MnFe2Si (Fm-3m, #225), point defect Sn(Fe), 1 in 16; r2SCAN (remark: doubtful: it includes the strain energy of another functional's geometry); substitution energy 3.54 eV
ScZr2Al (P4/mmm, #123), point defect Hf(Zr), 1 in 16; HSE06 (remark: doubtful: it includes the strain energy of another functional's geometry); substitution energy 0.17 eV
Y3InN2 (P63/mmc, #194), point defect Bi(Y) (3-fold site), 1 in 18; PBEsol; substitution energy 2.52 eV
AgSn2Sb (R-3m), Ge substituting for Sn, 1 in 14; PBEsol (remark: doubtful); substitution energy 0.17 eV
CsRbCd2Sb2 (P4mm, #99), point defect In(Cd), 1 in 8; LDA (remark: doubtful: it includes the strain energy of another functional's geometry); substitution energy -0.01 eV
Mg3Sc2Au2Zn (P-4m2, #115), point defect Ni(Zn), 1 in 4; r2SCAN+rVV10; substitution energy 0.33 eV
Fe3Ni (I4/mmm, #139), point defect Au(Fe) (site 1 of 2), 1 in 27; r2SCAN; substitution energy 0.40 eV
Ca2Ru3CoB4 (P-4m2), C substituting for B (next to 4 Ru), 1 in 16; PBEsol; substitution energy 0.66 eV